r2SCAN+rVV10 predicts that the reaction Si-N + H2 → Si-H + H-N of one molecule with one Si-N bond in non-crystalline SiCN hydrogenated to 21 at.% H (cell formula Si46N32C26H28) (TS, one representative scissile bond (originally 1.79 Å), attacked Si centre bound to 4 N, leaving-group N bound to 3 Si at 115° and 124° to the scissile bond) (remark: the glass is a bond-switching model) has a partial-Hessian imaginary frequency (remaining host atoms fixed) of 1128 cm-1, a leaving-group distance d(Si–N_lg) at the attacked Si of 2.10 angstrom, a distance of the molecule's attacking hydrogen atom from the attacked silicon atom of 1.71 angstrom, a r(attacking H···transferred H) of 0.99 angstrom and a leaving N–transferred H separation of 1.28 angstrom.